Relaxed structures from a DFT study of an Al vacancy near the interface of pseudomorphic Al0.25Ga0.75N on GaN(0001)

They can include metastable forms and reference structures, such as a clean host or a free molecule. Learned potentials proposed many of the starting structures, and made any amorphous part.

A periodic cell (Al19Ga140N160, charge +3), relaxed in r2SCAN:
319
Lattice="12.7344 0 0 0 11.0283 0 0 0 25.7721" pbc="T T T"
N 3.195 1.842 0.646
N 6.384 1.85 0.643
N 7.954 4.573 0.644
N 6.367 7.342 0.648
N 0.011 1.834 0.703
N 9.566 1.826 0.664
N 1.604 4.589 0.688
N 4.788 4.589 0.691
N 11.153 4.588 0.705
N 0.007 7.346 0.656
N 3.195 7.35 0.687
N 9.553 7.341 0.703
N 1.603 10.106 0.699
N 4.785 10.109 0.7
N 7.966 10.097 0.704
N 11.147 10.097 0.704
Ga 1.605 0.915 1.346
Ga 4.776 0.923 1.334
Ga 7.981 0.912 1.341
Ga 6.383 3.665 1.344
Ga 9.564 3.656 1.342
Ga 1.591 6.434 1.343
Ga 7.955 6.428 1.335
Ga 0.009 9.178 1.347
Ga 6.373 9.179 1.35
Ga 11.156 0.907 1.353
Ga 0.009 3.667 1.361
Ga 3.172 3.652 1.362
Ga 11.158 6.432 1.351
Ga 4.787 6.455 1.362
Ga 3.188 9.191 1.357
Ga 9.561 9.181 1.365
N 1.602 0.918 3.287
N 4.783 0.921 3.272
N 7.96 0.918 3.277
N 11.146 0.915 3.292
N 0.006 3.673 3.295
N 3.189 3.672 3.289
N 6.37 3.672 3.272
N 9.55 3.672 3.278
N 1.596 6.431 3.284
N 4.78 6.429 3.289
N 7.958 6.423 3.274
N 11.148 6.43 3.289
N 0.005 9.185 3.289
N 3.189 9.187 3.292
N 6.371 9.181 3.286
N 9.554 9.185 3.298
Ga 0.006 1.833 3.943
Ga 3.19 1.832 3.945
Ga 6.372 1.834 3.939
Ga 9.555 1.833 3.94
Ga 1.594 4.596 3.945
Ga 4.78 4.591 3.942
Ga 7.963 4.59 3.94
Ga 11.145 4.592 3.94
Ga 0.004 7.35 3.945
Ga 6.374 7.347 3.945
Ga 9.553 7.345 3.94
Ga 3.184 7.35 3.944
Ga 1.595 10.107 3.941
Ga 4.781 10.107 3.937
Ga 7.962 10.105 3.94
Ga 11.149 10.104 3.944
N 0.002 1.836 5.887
N 3.187 1.836 5.886
N 6.369 1.838 5.881
N 9.55 1.836 5.883
N 1.594 4.594 5.887
N 4.778 4.593 5.883
N 7.958 4.592 5.882
N 11.142 4.592 5.884
N 0.001 7.35 5.888
N 6.369 7.35 5.886
N 9.549 7.348 5.884
N 3.185 7.35 5.887
N 1.593 10.108 5.886
N 4.777 10.11 5.882
N 7.959 10.109 5.884
N 11.143 10.106 5.888
Ga 1.593 0.917 6.532
Ga 4.778 0.917 6.533
Ga 7.959 0.917 6.532
Ga 11.143 0.917 6.532
Ga 0 3.674 6.533
Ga 3.185 3.675 6.533
Ga 6.368 3.674 6.535
Ga 9.55 3.674 6.532
Ga 1.592 6.432 6.534
Ga 4.776 6.431 6.533
Ga 7.96 6.43 6.534
Ga 11.142 6.431 6.531
Ga 0.001 9.189 6.533
Ga 3.185 9.19 6.532
Ga 6.368 9.19 6.531
Ga 9.55 9.188 6.532
N 1.59 0.919 8.482
N 4.774 0.919 8.482
N 7.956 0.919 8.482
N 11.139 0.919 8.482
N 3.182 3.676 8.482
N 6.364 3.676 8.486
N 9.547 3.676 8.482
N 12.731 3.676 8.485
N 1.589 6.434 8.483
N 4.773 6.433 8.482
N 7.956 6.432 8.483
N 11.138 6.433 8.481
N 3.182 9.191 8.484
N 6.365 9.19 8.482
N 9.547 9.19 8.484
N 12.732 9.191 8.483
Ga 3.182 1.838 9.119
Ga 6.365 1.837 9.123
Ga 9.548 1.838 9.12
Ga 12.731 1.837 9.121
Ga 1.59 4.596 9.12
Ga 4.771 4.596 9.123
Ga 7.957 4.595 9.123
Ga 11.137 4.596 9.121
Ga 3.181 7.352 9.121
Ga 6.365 7.353 9.12
Ga 9.547 7.351 9.122
Ga 12.73 7.352 9.118
Ga 1.588 10.11 9.121
Ga 4.775 10.11 9.122
Ga 7.955 10.11 9.123
Ga 11.14 10.11 9.121
N 3.18 1.84 11.074
N 6.362 1.838 11.082
N 9.544 1.84 11.076
N 12.728 1.837 11.079
N 1.587 4.598 11.078
N 4.767 4.599 11.082
N 7.954 4.598 11.082
N 11.132 4.598 11.08
N 3.178 7.353 11.079
N 6.362 7.355 11.076
N 9.543 7.351 11.081
N 12.727 7.354 11.073
N 1.585 10.113 11.079
N 4.774 10.113 11.081
N 7.95 10.113 11.082
N 11.137 10.112 11.079
Ga 1.588 0.923 11.71
Ga 4.769 0.922 11.713
Ga 7.955 0.921 11.715
Ga 11.135 0.921 11.712
Ga 3.176 3.676 11.709
Ga 6.361 3.678 11.702
Ga 9.543 3.675 11.713
Ga 12.726 3.678 11.698
Ga 1.583 6.437 11.708
Ga 4.771 6.439 11.711
Ga 7.95 6.436 11.713
Ga 11.136 6.436 11.711
Ga 3.178 9.194 11.7
Ga 6.362 9.191 11.715
Ga 9.544 9.191 11.702
Ga 12.728 9.191 11.709
N 1.617 0.943 13.679
N 4.739 0.942 13.685
N 7.98 0.94 13.688
N 11.102 0.939 13.681
N 3.172 3.643 13.679
N 9.538 3.642 13.685
N 6.356 3.68 13.662
N 12.721 3.68 13.655
N 1.551 6.456 13.676
N 4.797 6.458 13.681
N 7.917 6.451 13.685
N 11.16 6.454 13.681
N 3.177 9.198 13.656
N 6.359 9.158 13.688
N 9.539 9.191 13.66
N 12.726 9.159 13.676
Al 3.177 1.842 14.273
Ga 6.36 1.843 14.284
Al 9.543 1.84 14.275
Ga 12.727 1.841 14.278
Ga 1.578 4.601 14.274
Ga 4.76 4.603 14.271
Ga 7.948 4.597 14.284
Ga 11.13 4.598 14.28
Ga 3.171 7.361 14.276
Al 6.359 7.355 14.276
Ga 9.538 7.353 14.285
Al 12.723 7.357 14.266
Ga 1.583 10.115 14.279
Ga 4.768 10.116 14.285
Ga 7.951 10.112 14.287
Ga 11.134 10.11 14.28
N 3.184 1.845 16.185
N 9.541 1.84 16.187
N 12.728 1.877 16.248
N 1.543 4.585 16.246
N 4.782 4.591 16.244
N 3.169 7.402 16.248
N 6.358 7.352 16.19
N 12.717 7.358 16.169
N 1.613 10.101 16.248
N 6.361 1.888 16.27
N 7.907 4.575 16.269
N 11.153 4.579 16.255
N 9.529 7.385 16.262
N 4.74 10.106 16.263
N 7.979 10.098 16.265
N 11.099 10.09 16.25
Ga 1.591 0.929 16.835
Ga 4.769 0.934 16.845
Ga 7.957 0.927 16.839
Ga 11.136 0.918 16.831
Ga 3.162 3.683 16.821
Al 6.33 3.695 16.819
Ga 9.537 3.67 16.836
Al 12.718 3.679 16.827
Ga 1.569 6.448 16.826
Ga 4.757 6.447 16.823
Ga 7.939 6.43 16.846
Ga 11.136 6.441 16.833
Al 3.173 9.205 16.833
Ga 6.357 9.186 16.841
Al 9.541 9.189 16.838
Ga 12.727 9.19 16.832
N 12.709 3.679 18.73
N 3.184 9.22 18.737
N 9.535 9.178 18.746
N 11.111 0.931 18.802
N 1.636 0.956 18.809
N 7.977 0.951 18.841
N 9.516 3.632 18.837
N 3.152 3.658 18.805
N 6.285 3.718 18.756
N 1.538 6.469 18.794
N 4.774 6.471 18.807
N 11.157 6.454 18.806
N 6.358 9.142 18.82
N 12.732 9.161 18.801
N 4.773 0.971 18.855
N 7.902 6.408 18.858
Ga 0.002 1.846 19.386
Al 9.566 1.822 19.394
Al 3.186 1.863 19.394
Ga 6.386 1.911 19.361
Ga 7.898 4.538 19.361
Ga 1.546 4.616 19.38
Ga 4.696 4.641 19.407
Ga 11.132 4.598 19.381
Al 6.342 7.34 19.398
Ga 9.534 7.341 19.396
Ga 3.146 7.391 19.383
Al 12.716 7.364 19.39
Ga 1.59 10.125 19.393
Ga 4.773 10.121 19.395
Ga 7.952 10.096 19.387
Ga 11.134 10.097 19.39
N 9.602 1.794 21.293
N 3.24 1.927 21.293
N 1.538 4.606 21.345
N 6.31 7.283 21.298
N 3.158 7.427 21.348
N 12.707 7.36 21.285
N 0.02 1.878 21.353
N 11.163 4.572 21.353
N 9.494 7.319 21.37
N 1.636 10.123 21.36
N 7.976 10.062 21.36
N 11.103 10.058 21.358
N 4.773 10.155 21.369
N 6.546 2.169 21.479
N 7.748 4.268 21.48
Ga 3.234 3.804 21.885
Ga 4.684 6.34 21.888
Ga 1.559 6.464 21.948
Ga 8.11 0.835 22.001
Ga 11.201 0.874 21.97
Ga 1.622 0.955 21.962
Ga 4.737 0.971 22.007
Ga 9.677 3.567 22.001
Al 0.017 3.673 21.956
Ga 7.882 6.441 22.009
Ga 11.142 6.431 21.971
Al 9.553 9.146 21.964
Ga 0.013 9.187 21.962
Al 3.188 9.221 21.958
Ga 6.343 9.161 21.974
N 6.92 3.348 22.129
N 6.683 3.485 23.412
N 0.015 3.665 23.846
N 3.196 9.201 23.846
N 9.564 9.165 23.85
N 1.654 0.95 23.911
N 4.759 0.939 23.92
N 8.044 0.891 23.917
N 11.137 0.92 23.917
N 3.21 3.644 23.863
N 9.603 3.603 23.918
N 4.811 6.434 23.865
N 7.924 6.434 23.922
N 11.186 6.442 23.919
N 1.56 6.455 23.906
N 0.016 9.149 23.914
N 6.371 9.126 23.917
Ga 6.406 1.726 24.501
Ga 0.021 1.833 24.538
Al 3.194 1.845 24.537
Ga 1.564 4.604 24.521
Ga 8.068 4.612 24.501
Ga 11.193 4.596 24.549
Al 6.362 7.336 24.541
Al 0.006 7.357 24.541
Ga 3.157 7.387 24.52
Ga 9.578 7.35 24.544
Ga 7.983 10.047 24.548
Ga 1.601 10.116 24.531
Ga 4.778 10.083 24.542
Ga 11.156 10.089 24.538
Al 9.597 1.804 24.565
Ga 4.556 4.724 24.604

A periodic cell (Al19Ga140N160, charge +1), relaxed in r2SCAN:
319
Lattice="12.7344 0 0 0 11.0283 0 0 0 25.7721" pbc="T T T"
N 3.21 1.834 0.635
N 4.832 4.563 0.613
N 6.381 7.333 0.637
N 0.026 1.827 0.706
N 6.4 1.835 0.66
N 9.582 1.816 0.676
N 1.625 4.582 0.681
N 7.977 4.566 0.662
N 11.173 4.581 0.712
N 0.02 7.34 0.658
N 3.21 7.337 0.679
N 9.566 7.334 0.705
N 1.616 10.098 0.7
N 4.796 10.1 0.697
N 7.978 10.086 0.71
N 11.159 10.089 0.71
Ga 1.626 0.913 1.329
Ga 4.795 0.917 1.313
Ga 7.988 0.904 1.33
Ga 11.169 0.902 1.346
Ga 0.034 3.664 1.344
Ga 3.222 3.663 1.302
Ga 6.396 3.658 1.331
Ga 9.577 3.653 1.331
Ga 1.61 6.424 1.322
Ga 4.803 6.407 1.302
Ga 7.966 6.414 1.316
Ga 11.169 6.424 1.339
Ga 0.023 9.171 1.336
Ga 3.206 9.175 1.336
Ga 6.382 9.164 1.331
Ga 9.57 9.171 1.353
N 1.615 0.912 3.281
N 4.794 0.913 3.268
N 7.974 0.909 3.28
N 11.16 0.908 3.294
N 0.021 3.667 3.291
N 3.209 3.668 3.259
N 6.384 3.664 3.276
N 9.566 3.665 3.281
N 1.607 6.424 3.275
N 4.792 6.414 3.259
N 7.97 6.418 3.271
N 11.16 6.425 3.289
N 0.017 9.178 3.288
N 3.201 9.178 3.284
N 6.38 9.173 3.281
N 9.566 9.178 3.298
Ga 0.021 1.828 3.929
Ga 3.204 1.832 3.92
Ga 6.383 1.827 3.925
Ga 9.566 1.827 3.93
Ga 1.615 4.586 3.92
Ga 4.793 4.584 3.921
Ga 7.975 4.584 3.925
Ga 11.16 4.585 3.926
Ga 0.017 7.342 3.931
Ga 3.202 7.338 3.917
Ga 6.379 7.336 3.921
Ga 9.562 7.337 3.927
Ga 1.609 10.1 3.925
Ga 4.791 10.101 3.92
Ga 7.971 10.097 3.927
Ga 11.159 10.097 3.934
N 0.011 1.831 5.882
N 3.195 1.834 5.874
N 6.376 1.832 5.877
N 9.559 1.831 5.882
N 1.605 4.588 5.875
N 4.786 4.588 5.874
N 7.967 4.588 5.878
N 11.151 4.588 5.88
N 0.01 7.345 5.883
N 3.195 7.344 5.873
N 6.374 7.344 5.875
N 9.557 7.343 5.881
N 1.602 10.103 5.88
N 4.785 10.105 5.875
N 7.966 10.103 5.88
N 11.151 10.102 5.886
Ga 1.602 0.914 6.52
Ga 4.784 0.913 6.519
Ga 7.966 0.912 6.522
Ga 11.151 0.913 6.523
Ga 0.01 3.671 6.52
Ga 3.193 3.671 6.52
Ga 6.375 3.67 6.522
Ga 9.559 3.67 6.522
Ga 1.602 6.426 6.519
Ga 4.783 6.426 6.52
Ga 7.965 6.426 6.521
Ga 11.15 6.426 6.521
Ga 0.009 9.184 6.523
Ga 3.193 9.184 6.518
Ga 6.374 9.183 6.518
Ga 9.557 9.183 6.523
N 1.594 0.918 8.476
N 4.777 0.917 8.475
N 7.959 0.917 8.477
N 11.143 0.917 8.478
N 0.001 3.675 8.478
N 3.185 3.674 8.475
N 6.368 3.674 8.479
N 9.55 3.674 8.477
N 1.594 6.431 8.475
N 4.777 6.431 8.475
N 7.959 6.43 8.477
N 11.142 6.431 8.477
N 0.001 9.189 8.478
N 3.186 9.188 8.476
N 6.368 9.188 8.475
N 9.55 9.188 8.481
Ga 0.001 1.835 9.116
Ga 3.185 1.836 9.114
Ga 6.368 1.835 9.117
Ga 9.55 1.836 9.116
Ga 1.594 4.594 9.115
Ga 4.775 4.594 9.117
Ga 7.96 4.594 9.118
Ga 11.141 4.594 9.116
Ga 0 7.35 9.113
Ga 3.184 7.35 9.115
Ga 9.55 7.349 9.118
Ga 6.367 7.351 9.115
Ga 1.592 10.108 9.115
Ga 4.778 10.108 9.116
Ga 7.957 10.108 9.118
Ga 11.143 10.108 9.117
N 3.179 1.84 11.069
N 6.361 1.838 11.076
N 9.543 1.84 11.073
N 12.727 1.837 11.075
N 1.587 4.598 11.074
N 4.766 4.599 11.076
N 7.953 4.598 11.077
N 11.131 4.598 11.076
N 3.177 7.353 11.074
N 6.361 7.355 11.072
N 9.542 7.351 11.077
N 12.726 7.354 11.069
N 1.584 10.114 11.074
N 4.773 10.114 11.076
N 7.949 10.114 11.078
N 11.136 10.113 11.076
Ga 1.587 0.924 11.712
Ga 4.768 0.924 11.716
Ga 7.952 0.923 11.718
Ga 11.132 0.923 11.715
Ga 3.175 3.677 11.712
Ga 6.359 3.679 11.704
Ga 9.54 3.676 11.717
Ga 12.725 3.679 11.701
Ga 1.582 6.437 11.71
Ga 4.77 6.438 11.713
Ga 7.949 6.435 11.717
Ga 11.134 6.436 11.713
Ga 3.178 9.195 11.701
Ga 6.36 9.191 11.718
Ga 9.542 9.192 11.705
Ga 12.727 9.191 11.71
N 1.612 0.946 13.677
N 4.735 0.947 13.682
N 7.974 0.945 13.686
N 11.094 0.943 13.681
N 3.168 3.647 13.677
N 9.53 3.646 13.684
N 6.351 3.683 13.657
N 12.715 3.683 13.653
N 1.546 6.459 13.674
N 4.793 6.46 13.679
N 7.911 6.453 13.684
N 11.154 6.456 13.679
N 3.173 9.201 13.653
N 6.355 9.161 13.685
N 9.533 9.194 13.659
N 12.72 9.162 13.674
Al 3.172 1.846 14.282
Al 9.534 1.845 14.288
Ga 12.72 1.845 14.287
Ga 6.354 1.851 14.302
Ga 1.573 4.603 14.285
Ga 4.758 4.604 14.287
Ga 7.938 4.599 14.302
Ga 11.121 4.6 14.293
Ga 3.168 7.363 14.286
Al 6.353 7.358 14.286
Ga 9.531 7.356 14.297
Al 12.716 7.36 14.273
Ga 1.578 10.118 14.285
Ga 4.764 10.121 14.294
Ga 7.945 10.119 14.299
Ga 11.126 10.114 14.29
N 9.527 1.848 16.193
N 3.174 1.851 16.185
N 12.716 1.881 16.248
N 1.532 4.589 16.247
N 4.776 4.594 16.249
N 3.161 7.406 16.248
N 6.349 7.358 16.19
N 12.706 7.362 16.17
N 1.604 10.105 16.246
N 6.35 1.901 16.274
N 7.891 4.578 16.273
N 11.138 4.583 16.258
N 9.519 7.391 16.263
N 4.733 10.113 16.261
N 7.97 10.109 16.267
N 11.089 10.096 16.252
Ga 1.582 0.936 16.846
Ga 11.12 0.927 16.848
Ga 3.157 3.689 16.845
Al 12.704 3.684 16.84
Ga 4.751 6.448 16.847
Ga 1.56 6.452 16.837
Al 3.167 9.211 16.842
Ga 12.717 9.194 16.845
Ga 4.763 0.943 16.868
Ga 7.94 0.94 16.873
Al 6.318 3.702 16.873
Ga 9.516 3.678 16.871
Ga 7.928 6.431 16.872
Ga 11.124 6.444 16.851
Ga 6.349 9.192 16.857
Al 9.529 9.196 16.854
N 12.689 3.684 18.734
N 3.174 9.229 18.736
N 11.095 0.939 18.808
N 1.62 0.96 18.809
N 4.757 0.977 18.85
N 3.138 3.665 18.808
N 6.265 3.73 18.798
N 1.526 6.475 18.795
N 4.764 6.479 18.811
N 11.144 6.458 18.813
N 6.35 9.155 18.822
N 9.523 9.188 18.753
N 12.721 9.166 18.805
N 7.955 0.966 18.853
N 9.491 3.644 18.85
N 7.891 6.419 18.854
Al 9.545 1.834 19.424
Al 3.175 1.867 19.403
Ga 12.72 1.853 19.404
Ga 1.532 4.617 19.391
Ga 11.108 4.598 19.414
Ga 9.516 7.348 19.419
Ga 3.14 7.399 19.392
Al 6.335 7.351 19.409
Al 12.703 7.367 19.402
Ga 1.581 10.129 19.406
Ga 4.764 10.134 19.414
Ga 7.942 10.115 19.418
Ga 11.12 10.105 19.409
Ga 6.359 1.926 19.463
Ga 7.87 4.555 19.464
Ga 4.675 4.653 19.505
N 9.601 1.796 21.307
N 3.227 1.919 21.291
N 1.511 4.609 21.345
N 6.312 7.3 21.297
N 3.143 7.443 21.346
N 12.697 7.361 21.291
N 0.013 1.879 21.362
N 11.136 4.564 21.374
N 9.481 7.324 21.381
N 1.629 10.125 21.365
N 7.974 10.088 21.378
N 11.097 10.06 21.368
N 4.769 10.167 21.377
N 6.507 2.096 21.512
N 7.789 4.34 21.514
Ga 3.208 3.792 21.882
Ga 4.685 6.369 21.886
Ga 8.042 0.913 22.012
Ga 11.177 0.887 21.978
Ga 1.624 0.961 21.966
Ga 4.793 1.021 21.996
N 6.543 3.567 22.042
Ga 9.574 3.589 22.013
Al 12.723 3.676 21.969
Ga 7.867 6.372 22
Ga 11.125 6.426 21.977
Ga 1.554 6.465 21.953
Ga 0.005 9.188 21.969
Al 3.192 9.235 21.966
Ga 6.349 9.17 21.975
Al 9.534 9.154 21.974
N 6.5 3.595 23.604
N 3.231 3.641 23.847
N 4.825 6.416 23.849
N 1.663 0.939 23.915
N 4.778 0.94 23.924
N 8.056 0.893 23.946
N 11.149 0.913 23.93
N 9.613 3.595 23.948
N 0.034 3.664 23.857
N 7.933 6.418 23.928
N 11.193 6.437 23.927
N 1.57 6.45 23.906
N 0.023 9.141 23.921
N 6.381 9.126 23.92
N 3.208 9.186 23.853
N 9.569 9.159 23.861
Ga 4.833 4.564 24.416
Ga 0.033 1.831 24.532
Al 3.214 1.844 24.513
Ga 6.43 1.791 24.486
Ga 1.623 4.592 24.503
Ga 8.027 4.559 24.488
Ga 11.193 4.581 24.543
Al 0.016 7.345 24.536
Ga 3.199 7.342 24.501
Al 6.372 7.325 24.516
Ga 9.569 7.333 24.533
Ga 1.617 10.103 24.525
Ga 4.791 10.095 24.526
Ga 7.988 10.063 24.541
Ga 11.16 10.082 24.535
Al 9.604 1.802 24.566

A periodic cell (Al19Ga140N160, charge -3), relaxed in r2SCAN:
319
Lattice="12.7344 0 0 0 11.0283 0 0 0 25.7721" pbc="T T T"
N -0.001 1.839 0.724
N 3.18 1.836 0.678
N 6.366 1.799 0.74
N 9.552 1.836 0.678
N 1.582 4.594 0.722
N 4.741 4.614 0.74
N 7.991 4.614 0.74
N 11.15 4.594 0.722
N -0.001 7.353 0.673
N 3.174 7.359 0.72
N 6.366 7.353 0.675
N 9.558 7.359 0.72
N 1.589 10.11 0.723
N 4.767 10.1 0.72
N 7.965 10.1 0.72
N 11.143 10.11 0.723
Ga 6.366 3.676 1.231
Ga 1.598 0.924 1.329
Ga 4.773 0.917 1.326
Ga 7.958 0.917 1.326
Ga 11.134 0.924 1.329
Ga 3.183 3.675 1.327
Ga 9.549 3.675 1.327
Ga 12.733 3.677 1.34
Ga 1.587 6.433 1.325
Ga 4.775 6.435 1.324
Ga 7.957 6.435 1.324
Ga 11.145 6.433 1.325
Ga 3.181 9.188 1.338
Ga 6.366 9.182 1.322
Ga 9.55 9.188 1.338
Ga 12.733 9.183 1.328
N 1.59 0.918 3.299
N 4.765 0.916 3.302
N 7.966 0.916 3.302
N 11.142 0.918 3.299
N 3.175 3.67 3.303
N 6.366 3.676 3.265
N 9.556 3.67 3.303
N 12.733 3.675 3.307
N 1.587 6.433 3.297
N 4.775 6.442 3.302
N 7.957 6.442 3.302
N 11.144 6.433 3.297
N 3.18 9.19 3.305
N 6.366 9.19 3.296
N 9.552 9.19 3.305
N 12.733 9.186 3.298
Ga -0.001 1.837 3.921
Ga 3.182 1.837 3.924
Ga 6.366 1.847 3.894
Ga 9.55 1.837 3.924
Ga 1.592 4.594 3.921
Ga 4.783 4.59 3.894
Ga 7.949 4.59 3.894
Ga 11.14 4.594 3.921
Ga -0.001 7.35 3.924
Ga 3.183 7.35 3.92
Ga 6.366 7.354 3.922
Ga 9.549 7.35 3.92
Ga 1.59 10.109 3.921
Ga 4.775 10.11 3.919
Ga 7.957 10.11 3.919
Ga 11.142 10.109 3.921
N -0.001 1.837 5.887
N 3.181 1.837 5.889
N 6.366 1.838 5.873
N 9.551 1.837 5.889
N 1.59 4.596 5.887
N 4.774 4.594 5.873
N 7.957 4.594 5.873
N 11.142 4.596 5.887
N -0.001 7.352 5.888
N 3.18 7.352 5.886
N 6.366 7.353 5.888
N 9.552 7.352 5.886
N 1.59 10.109 5.886
N 4.774 10.107 5.886
N 7.958 10.107 5.886
N 11.142 10.109 5.886
Ga 1.591 0.918 6.515
Ga 4.777 0.92 6.507
Ga 7.954 0.92 6.507
Ga 11.141 0.918 6.515
Ga 3.185 3.678 6.508
Ga 6.366 3.676 6.502
Ga 9.546 3.678 6.508
Ga 12.733 3.676 6.515
Ga 1.591 6.432 6.515
Ga 4.774 6.429 6.507
Ga 7.958 6.429 6.507
Ga 11.141 6.432 6.515
Ga -0.001 9.19 6.515
Ga 3.183 9.189 6.514
Ga 6.366 9.189 6.514
Ga 9.549 9.189 6.514
N 1.59 0.918 8.473
N 4.775 0.918 8.468
N 7.957 0.918 8.468
N 11.142 0.918 8.473
N 3.182 3.676 8.469
N 6.366 3.676 8.467
N 9.549 3.676 8.469
N 12.733 3.675 8.475
N 1.59 6.433 8.473
N 4.773 6.432 8.468
N 7.958 6.432 8.468
N 11.142 6.433 8.473
N 3.182 9.19 8.475
N 6.366 9.19 8.472
N 9.55 9.19 8.475
N 12.733 9.19 8.473
Ga -0.001 1.836 9.11
Ga 3.183 1.838 9.104
Ga 6.366 1.837 9.105
Ga 9.549 1.838 9.104
Ga 1.593 4.595 9.109
Ga 4.774 4.595 9.105
Ga 7.958 4.595 9.105
Ga 11.139 4.595 9.109
Ga 3.183 7.35 9.108
Ga 9.549 7.35 9.108
Ga -0.001 7.352 9.109
Ga 6.366 7.351 9.103
Ga 1.589 10.109 9.111
Ga 4.775 10.11 9.107
Ga 7.957 10.11 9.107
Ga 11.143 10.109 9.111
N -0.001 1.835 11.063
N 3.182 1.837 11.055
N 6.366 1.835 11.058
N 9.55 1.837 11.055
N 1.593 4.596 11.062
N 4.772 4.596 11.058
N 7.96 4.596 11.058
N 11.139 4.596 11.062
N 3.182 7.349 11.062
N 9.55 7.349 11.062
N -0.001 7.352 11.059
N 6.366 7.351 11.054
N 1.588 10.109 11.064
N 4.776 10.11 11.06
N 7.956 10.11 11.06
N 11.144 10.109 11.064
Ga 1.592 0.919 11.709
Ga 4.773 0.92 11.707
Ga 7.959 0.92 11.707
Ga 11.14 0.919 11.709
Ga 3.183 3.674 11.708
Ga 6.366 3.676 11.695
Ga 9.549 3.674 11.708
Ga 12.733 3.676 11.698
Ga 1.589 6.434 11.71
Ga 4.776 6.433 11.708
Ga 7.956 6.433 11.708
Ga 11.143 6.434 11.71
Ga -0.001 9.187 11.713
Ga 3.183 9.19 11.698
Ga 6.366 9.188 11.706
Ga 9.549 9.19 11.698
N 6.366 3.676 13.63
N 12.733 3.675 13.636
N 3.182 9.19 13.636
N 9.55 9.19 13.636
N 1.62 0.935 13.659
N 4.743 0.936 13.656
N 7.989 0.936 13.656
N 11.111 0.935 13.659
N 3.182 3.64 13.656
N 9.55 3.64 13.656
N 1.559 6.451 13.66
N 4.805 6.451 13.656
N 7.927 6.451 13.656
N 11.173 6.451 13.66
N 6.366 9.155 13.655
N 12.733 9.152 13.664
Ga -0.001 1.838 14.295
Al 3.183 1.837 14.274
Ga 6.366 1.84 14.293
Al 9.55 1.837 14.274
Ga 1.59 4.594 14.294
Ga 4.776 4.594 14.294
Ga 7.955 4.594 14.294
Ga 11.141 4.594 14.294
Al -0.001 7.35 14.283
Ga 3.183 7.352 14.295
Al 6.366 7.353 14.275
Ga 9.549 7.352 14.295
Ga 1.592 10.108 14.296
Ga 4.775 10.108 14.293
Ga 7.957 10.108 14.293
Ga 11.14 10.108 14.296
N 3.179 1.836 16.15
N 9.553 1.836 16.15
N -0.001 1.873 16.237
N 6.366 1.874 16.229
N 1.558 4.577 16.233
N 4.806 4.577 16.229
N 7.926 4.577 16.229
N 11.174 4.577 16.233
N -0.001 7.35 16.167
N 3.18 7.388 16.234
N 6.366 7.357 16.151
N 9.552 7.388 16.234
N 1.621 10.09 16.239
N 4.743 10.089 16.232
N 7.989 10.089 16.232
N 11.111 10.09 16.239
Ga 1.601 0.925 16.863
Ga 4.767 0.925 16.863
Ga 7.965 0.925 16.863
Ga 11.131 0.925 16.863
Ga 3.185 3.666 16.863
Al 6.366 3.676 16.869
Ga 9.546 3.666 16.863
Al 12.733 3.677 16.859
Ga 1.587 6.433 16.869
Ga 4.785 6.437 16.864
Ga 7.947 6.437 16.864
Ga 11.144 6.434 16.869
Ga -0.001 9.18 16.865
Al 3.185 9.188 16.859
Ga 6.366 9.183 16.868
Al 9.546 9.188 16.859
N 6.366 3.676 18.73
N 12.733 3.675 18.735
N 3.18 9.189 18.735
N 9.551 9.189 18.735
N 1.618 0.933 18.806
N 4.726 0.938 18.784
N 8.006 0.938 18.784
N 11.113 0.933 18.806
N 3.175 3.626 18.785
N 9.557 3.626 18.785
N 1.56 6.447 18.809
N 11.172 6.447 18.809
N 4.814 6.468 18.785
N 7.918 6.468 18.785
N 12.733 9.145 18.809
N 6.366 9.165 18.807
Ga -0.001 1.848 19.425
Al 3.188 1.841 19.42
Al 9.544 1.841 19.42
Ga 1.599 4.579 19.439
Ga 11.133 4.579 19.439
Al -0.001 7.341 19.426
Ga 3.197 7.352 19.44
Al 6.366 7.356 19.422
Ga 9.535 7.351 19.44
Ga 1.601 10.102 19.426
Ga 4.768 10.122 19.44
Ga 7.963 10.122 19.439
Ga 11.13 10.102 19.426
Ga 6.366 1.86 19.48
Ga 4.795 4.586 19.48
Ga 7.937 4.586 19.48
N 6.366 1.643 21.312
N 3.172 1.831 21.301
N 9.56 1.831 21.301
N 4.609 4.696 21.312
N 8.123 4.695 21.312
N -0.001 7.35 21.308
N 6.366 7.367 21.302
N -0.001 1.871 21.378
N 1.524 4.564 21.38
N 11.208 4.564 21.38
N 3.151 7.422 21.38
N 9.581 7.422 21.38
N 1.611 10.099 21.378
N 4.711 10.058 21.381
N 8.021 10.058 21.381
N 11.121 10.099 21.378
Ga 1.605 0.932 21.976
Ga 4.793 0.938 21.967
Ga 7.938 0.938 21.967
Ga 11.127 0.932 21.976
Ga 3.218 3.681 21.968
Ga 9.514 3.681 21.968
Al 12.733 3.672 21.983
Ga 1.594 6.419 21.965
Ga 4.784 6.412 21.965
Ga 7.947 6.412 21.965
Ga 11.137 6.419 21.965
Al 3.169 9.19 21.982
Ga 6.366 9.191 21.963
Al 9.563 9.19 21.982
Ga 12.733 9.177 21.974
N 1.623 0.939 23.943
N 4.728 0.928 23.942
N 8.004 0.928 23.942
N 11.109 0.938 23.943
N 3.169 3.631 23.942
N 9.562 3.631 23.942
N 12.733 3.671 23.883
N 1.553 6.449 23.937
N 11.178 6.449 23.937
N 4.804 6.47 23.941
N 7.928 6.469 23.941
N 12.733 9.148 23.941
N 3.172 9.191 23.883
N 6.366 9.153 23.938
N 9.56 9.191 23.883
N 6.366 3.676 24.15
Ga -0.001 1.842 24.53
Al 3.192 1.843 24.534
Al 9.54 1.842 24.534
Ga 6.366 1.866 24.484
Ga 1.595 4.586 24.522
Ga 4.8 4.582 24.484
Ga 7.932 4.582 24.484
Ga 11.137 4.586 24.522
Al -0.001 7.345 24.532
Al 6.366 7.348 24.528
Ga 3.187 7.351 24.52
Ga 9.545 7.351 24.52
Ga 1.594 10.109 24.529
Ga 4.771 10.112 24.519
Ga 7.96 10.112 24.519
Ga 11.138 10.109 24.529
